Calculated properties

At the transition-state theory on r²SCAN+rVV10 level, tricarbonyl(2,3-dimethylbutadiene)ruthenium adsorbed on amorphous HfO2 with 6.7 F per nm² (1.19 nm² cell, gas at 10 Pa) (remark: not checked against measurements; one patch of a glass that a learned potential made; the slab has a lower form) shows a log10 of the equilibrium fractional coverage of the molecular (non-dissociated) precursor state at 250 °C, ignoring its reactions of -4.1.